Computed values

- the gas-phase dissociative electron attachment e⁻ + InMe2(SiMe3) → InMe2 + SiMe3⁻: r2SCAN-D4//ωB97X-D3(BJ) (remark: not checked against measurements) 0 K thermochemical threshold energy 1.72 eV
- Fe(NO)⁻ formation through loss of neutral NO in DEA to gaseous Fe(NO)2: r2SCAN-D4//ωB97X-D3(BJ) (remark: not checked against measurements) 0 K thermochemical threshold energy 1.53 eV
- gas-phase ion-pair formation e⁻ + Mo(NtBu)2H2 → Mo(NtBu)H2⁻ + NtBu⁺ (rearranged) + e⁻: ωB97M-V//ωB97X-D3(BJ) (remark: not checked against measurements; the double hybrid and the other functionals disagree) 0 K thermochemical threshold energy 9.80 eV
- loss of Br⁻ from CClBr on gas-phase electron attachment to leave neutral CCl: CCSD(T)//ωB97X-D3(BJ) (remark: not checked against measurements) 0 K thermochemical threshold energy -0.68 eV
- gas-phase dissociative electron attachment e⁻ + SnMe3(tBu) → SnMe2(tBu)⁻ + CH3: PBE0-D3(BJ)//ωB97X-D3(BJ) (remark: not checked against measurements) 0 K thermochemical threshold energy 1.30 eV
- gas-phase dissociative ionization e⁻ + Mo(iPrCp)2H → Mo(iPrCp)H + iPrCp⁺ (rearranged) + 2 e⁻: ωB97M-V//ωB97X-D3(BJ) (remark: not checked against measurements; a ground state's spin is unsure) 0 K thermochemical threshold energy 12.06 eV
- gas-phase dissociative ionization e⁻ + BCl3(py) → BCl3⁺ + pyridine + 2 e⁻, py: pyridine: B2GP-PLYP-D3(BJ)//ωB97X-D3(BJ) (remark: not checked against measurements) 0 K thermochemical threshold energy 12.55 eV
- Cl⁻ formation from gaseous SnCl(NH2) by electron-induced ion-pair dissociation, leaving Sn(NH2)⁺: B2GP-PLYP-D3(BJ)//ωB97X-D3(BJ) (remark: not checked against measurements) 0 K thermochemical threshold energy 7.14 eV
- gas-phase dissociative ionization e⁻ + 1-C4H8 → CH3CH2CHCH + H⁺ + 2 e⁻, parent molecule: 1-butene: B2GP-PLYP-D3(BJ)//ωB97X-D3(BJ) (remark: this method's mean absolute error is over its lab check's limit) 0 K thermochemical threshold energy 18.23 eV
- gas-phase dissociative electron attachment e⁻ + Al(NMe3) → Al⁻ + NMe3: CCSD(T)//ωB97X-D3(BJ) (remark: not checked against measurements) 0 K thermochemical threshold energy 0.23 eV
- dissociative electron attachment to gas-phase SiH(SiH3)2 yielding Si(SiH3)2⁻ + H: ωB97M-V//ωB97X-D3(BJ) (remark: not checked against measurements) 0 K thermochemical threshold energy 1.00 eV
- the gas-phase dissociative ionization e⁻ + SnCl3(NHtBu) → SnCl2(NHtBu) + Cl⁺ + 2 e⁻: r2SCAN-D4//ωB97X-D3(BJ) (remark: not checked against measurements) 0 K thermochemical threshold energy 16.44 eV
- gas-phase ion-pair formation e⁻ + GeMe2(NMe2) → GeMe(NMe2)⁺ + CH3⁻ + e⁻: r2SCAN-D4//ωB97X-D3(BJ) (remark: not checked against measurements) 0 K thermochemical threshold energy 9.26 eV
- gas-phase dissociative electron attachment e⁻ + tBuF → tBu⁻ + F, parent molecule: tert-butyl fluoride: ωB97M-V//ωB97X-D3(BJ) (remark: not checked against measurements) 0 K thermochemical threshold energy 5.12 eV
- gas-phase dissociative ionization e⁻ + RhCp(cod) → Rh(cod) + Cp⁺ + 2 e⁻, cod: 1,5-cyclooctadiene: r2SCAN-D4//ωB97X-D3(BJ) (remark: not checked against measurements) 0 K thermochemical threshold energy 12.09 eV
- F⁻ formation from gaseous RuF2 by electron-induced ion-pair dissociation, leaving RuF⁺: ωB97M-V//ωB97X-D3(BJ) (remark: not checked against measurements) 0 K thermochemical threshold energy 10.02 eV
- gas-phase dipolar dissociation e⁻ + SeH(CF3) → SeH⁻ + CF3⁺ + e⁻: B2GP-PLYP-D3(BJ)//ωB97X-D3(BJ) (remark: not checked against measurements) 0 K thermochemical threshold energy 9.63 eV
- gas-phase dissociative ionization e⁻ + PdCl2(PMe3) → PdCl2 + PMe3⁺ + 2 e⁻: PBE0-D3(BJ)//ωB97X-D3(BJ) (remark: not checked against measurements) 0 K thermochemical threshold energy 10.65 eV
- the gas-phase ion-pair formation e⁻ + YH(vinyl)2 → YH(vinyl)⁺ + C2H3⁻ + e⁻: CCSD(T)//ωB97X-D3(BJ) (remark: not checked against measurements) 0 K thermochemical threshold energy 8.64 eV
- gas-phase ion-pair formation e⁻ + Mo(allyl)(CO)2 → Mo(allyl)(CO)⁻ + CO⁺ + e⁻: PBE0-D3(BJ)//ωB97X-D3(BJ) (remark: not checked against measurements; a ground state's spin is unsure) 0 K thermochemical threshold energy 14.97 eV
- gas-phase dissociative electron attachment e⁻ + BMeI → BI + CH3⁻: ωB97M-V//ωB97X-D3(BJ) (remark: not checked against measurements) 0 K thermochemical threshold energy 2.92 eV
- the gas-phase dissociative ionization e⁻ + SnH(NH2)2 → Sn(NH2)2 + H⁺ + 2 e⁻: CCSD(T)//ωB97X-D3(BJ) (remark: not checked against measurements) 0 K thermochemical threshold energy 14.61 eV
- F⁺ ejection from gaseous CF3CH=CHF under electron impact (products: CHFCHCF2 + F⁺ + 2 e⁻), parent molecule: (E)-1,3,3,3-tetrafluoropropene: ωB97M-V//ωB97X-D3(BJ) 0 K thermochemical threshold energy 22.40 eV
- gas-phase dissociative ionization e⁻ + BMe2(NHtBu) → BMe(NHtBu)⁺ + CH3 + 2 e⁻: B2GP-PLYP-D3(BJ)//ωB97X-D3(BJ) (remark: not checked against measurements) 0 K thermochemical threshold energy 9.71 eV
- gas-phase dissociative ionization e⁻ + Ru(PhEt)(cod) → Ru(cod) + PhEt⁺ + 2 e⁻, PhEt: ethylbenzene, cod: 1,5-cyclooctadiene: r2SCAN-D4//ωB97X-D3(BJ) (remark: not checked against measurements) 0 K thermochemical threshold energy 10.98 eV
- the gas-phase dissociative electron attachment e⁻ + GaCl2(StBu) → GaCl2⁻ + StBu: B2GP-PLYP-D3(BJ)//ωB97X-D3(BJ) (remark: not checked against measurements) 0 K thermochemical threshold energy 0.36 eV
- gas-phase ion-pair formation e⁻ + chd → C6H7⁺ (SMILES [CH]1C=CC=CC1) + H⁻ + e⁻, parent molecule: 1,3-cyclohexadiene: CCSD(T)//ωB97X-D3(BJ) (remark: not checked against measurements) 0 K thermochemical threshold energy 9.29 eV
- dissociative attachment (e + HBr → Br + H⁻, gas phase): CCSD(T)//ωB97X-D3(BJ) (remark: not checked against measurements) 0 K thermochemical threshold energy 2.94 eV
- gas-phase dissociative electron attachment e⁻ + GeCl3(StBu) → GeCl3⁻ + StBu: ωB97M-V//ωB97X-D3(BJ) (remark: not checked against measurements) 0 K thermochemical threshold energy -0.80 eV
- the gas-phase ion-pair formation e⁻ + WSF3 → WF3⁺ + S⁻ + e⁻: B2GP-PLYP-D3(BJ)//ωB97X-D3(BJ) (remark: not checked against measurements; a ground state's spin is unsure) 0 K thermochemical threshold energy 11.55 eV
- gas-phase dissociative electron attachment e⁻ + Nb(NMe2)5 → Nb(NMe2)4⁻ + NMe2: r2SCAN-D4//ωB97X-D3(BJ) (remark: not checked against measurements; a ground state's spin is unsure) 0 K thermochemical threshold energy 2.35 eV
- the gas-phase dissociative electron attachment e⁻ + FeCp(NH2) → Fe(NH2) + Cp⁻: PBE0-D3(BJ)//ωB97X-D3(BJ) (remark: not checked against measurements; a ground state's spin is unsure) 0 K thermochemical threshold energy 1.90 eV